{"formula": "AgCu3", "sg": "P4/nmm", "xc": "MACE-MPA-0 (machine-learned potential)", "V/N [Å³ per atom]": 14}